First-principles data

Zn5S2Se2Te (space group I-4m2); HSE03; calculated lowest direct band-gap energy E_dir: 1.972 eV
CdMg4O5 (space group I-4m2), +1.6% equibiaxial strain in (001); B3LYP; calculated lowest direct band-gap energy E_dir: 3.775 eV
CaCl2 (space group P42/mnm), at 3 GPa; DFT (r2SCAN); calculated lowest direct band-gap energy E_dir: 5.957 eV; vs experiment: CaCl2 (Pnnm) at ambient pressure: band gap 10.5 eV (single crystal, XPS and quantum yield)
K3Cl2I (space group P-6m2), external pressure of 8 GPa; HSEsol; calculated lowest direct band-gap energy E_dir: 4.386 eV
Mg2CdZnSe4 (space group Pm), uniaxial strain ε = -1% along [100]; PBE0@PBE; calculated lowest direct band-gap energy E_dir: 3.169 eV
Cd2TeSe (space group Cm), uniaxial ε_[010] = +3%, ε⊥ = 0; DFT (r2SCAN); calculated lowest direct band-gap energy E_dir: 0.857 eV
Li2SbNbO6 (space group R3); HSEsol; calculated lowest direct band-gap energy E_dir: 4.745 eV
Zr3TiO8 (space group Pmm2); r2SCAN0; calculated lowest direct band-gap energy E_dir: 5.460 eV
zinc sulphide (ZnS) (space group P3m1), -3.6% equibiaxial strain in (0001); DFT (LDA); calculated lowest direct band-gap energy E_dir: 1.940 eV; vs experiment: unstrained ZnS (β, zincblende, F-43m): band gap 3.84 eV
SrCaZrTiO6 (space group P4/n), uniaxial strain ε = -1.2% along [110]; DFT-PBEsol; calculated lowest direct band-gap energy E_dir: 2.739 eV
cubic potassium calcium fluoride; DFT (r2SCAN); calculated lowest direct band-gap energy E_dir: 7.236 eV; vs experiment: KCaF3 (Pnma): band gap 10.86 eV
zinc germanium nitride (ZnGeN2) (space group P2_1/c), +1.5% equibiaxial strain in (001); DFT-PBEsol; calculated lowest direct band-gap energy E_dir: 1.487 eV; vs experiment: unstrained ZnGeN2 (Pna21): band gap 3.2 eV